Computed values

A regular Si-Si bond with added H (charge 0; spin moment 1 μB; 0.5 Å into the Si from the interface; nearest its centre are Si at 0.7 Å, O at 1.3 Å and O at 1.9 Å) in a stack of SiO2/Si(001) stack (structure 3) was studied in PBEsol on HSE06 geometries (remark: atoms' shifts narrowly missed their lab check; one small model of the interface; the passivant doesn't stay bonded at the defect; the named bond stays whole, and another breaks), where its defect-induced initial-state Si 2p core-level shift for one atom 0.7 Å from the defect center equals 0.10 eV, its defect-induced initial-state O 1s core-level shift for one atom 1.3 Å from the defect center equals 0.04 eV, its defect-induced initial-state O 1s core-level shift for one atom 1.9 Å from the defect center equals 0.03 eV, its defect-induced initial-state Si 2p core-level shift for one atom 2.2 Å from the defect center equals -0.13 eV, its defect-induced initial-state Si 2p core-level shift for one atom 3.0 Å from the defect center equals 0.03 eV and its defect-induced initial-state Si 2p core-level shift for one atom 3.1 Å from the defect center equals -0.14 eV.